Calculated properties

[PBE] Ga7AlSb8 (space group P-4m2) (remark: doubtful: the gap is so narrow that the bands may be inverted): hole effective mass (harmonic mean over directions) = 0.039 m0
[HSE06@PBE] cubic perovskite CsPbF3: calculated minimum direct band gap = 3.970 eV
[PET-OMAD-S (machine-learned potential)] BiAsSe2Te, two-dimensional (2D) nanosheet, biaxial strain ε∥ = -2%: elastic strain energy = 4.977 meV per atom, avg. in-plane σ2D (tension > 0) = -1.557 N/m
[PBEsol] NaPb (space group R-3m) (remark: doubtful): total energy with respect to the P4/mmm structure = 55.73 meV per atom
[SCAN] WMo4As4P (space group Cm): density of states within about 0.2 eV of the Fermi energy = 0.386 states/eV per atom
[GFN1-xTB (tight binding)] CuPt-ordered GaAlAs2 (remark: without LO-TO splitting): maximum zone-center phonon frequency (no LO-TO splitting) = 322 cm⁻¹
[LDA] CsRbAgAuCl6 (space group F-43m): calculated energy band gap = 0.00 eV
[LDA] PtCoNi6 (space group P4/mmm): magnetic moment = 0.68 μB/atom
[PBE] MnFeCoNi5 (space group Pmmm): magnetic moment = 1.30 μB/atom
[PBE0] Ge5Sn3 (space group P3m1) (remark: doubtful: the step to a band edge, which was taken from another method's bands, may not hold here): calculated minimum direct band gap = 0.341 eV
[revTPSS] PdTe2 (space group P-3m1): density of states within about 0.2 eV of the Fermi energy = 0.472 states/eV per atom, mean Fermi velocity ⟨vF⟩ = 6.560 10⁵ m/s
[PBEsol] Co3NiSi8 (space group Cmmm): calculated energy band gap = 0.00 eV
[r2SCAN] rhombohedral BiAlO3 (space group R3c), -2.25% biaxial strain in the (0001) plane (remark: doubtful): min. Bi–1NN distance = 2.316 angstrom, longest Bi–neighbour distance in the first coordination sphere = 2.484 angstrom
[revPBE] Pb2SiGe3 (space group Cm): density of states within about 0.2 eV of the Fermi energy = 0.086 states/eV per atom
[PET-OMat-S (machine-learned potential)] Cu3Al5 (space group Pmm2), -2.25% strain along [001], no Poisson relaxation: elastic strain energy = 4.145 meV per atom, axial stress under uniaxial loading (tensile positive) = -4.354 GPa
[r2SCAN] Cd4MnSe5 (space group R3m), pressurized to 2 GPa: calculated energy band gap = 0.63 eV
[PBEsol] AlW (space group Cmm2): density = 11.38 g cm⁻³, ⟨dNN⟩ = 2.669 angstrom, unit-cell edge length a = 3.215 angstrom, cell parameter along the b axis = 4.406 angstrom, c = 13.03 angstrom, mean first-shell distance at the Al site = 2.866 angstrom
[PBE] Sc2GaBi3 (space group P-6m2), -2.25% biaxial strain in the (11-20) plane: unit-cell edge length a = 4.627 angstrom, c = 9.001 angstrom, density = 7.607 g cm⁻³, ⟨dNN⟩ = 2.963 angstrom, min. Bi–1NN distance = 3.003 angstrom, longest Bi–neighbour distance in the first coordination sphere = 3.169 angstrom
[PET-MAD-S 1.6 (machine-learned potential)] Ba3WS6 (space group Fm-3m): heat of formation = -1.54 eV per atom
[r2SCAN+rVV10] Ti2Se2STe (space group P3m1), pressurized to 4 GPa: Fermi-level density of states = 0.484 states/eV per atom
[PBEsol] TaWO5 (space group Amm2), (100) plane strained biaxially by +3%: calculated energy band gap = 0.00 eV
[PBEsol] Cu2InAlO4 (space group P-3m1), using the Cu2GaAlO4 cell parameters: calculated minimum direct band gap = 1.600 eV
[PBE+U] α-NiMoO4: heat of formation = -1.82 eV per atom; vs measured: formation enthalpy -251.3 kcal/mol, or -1.816 eV/atom (298 K)
[PBE+U] Rb2Mn3SnF12 (space group R-3m): magnetic moment = 0.28 μB/atom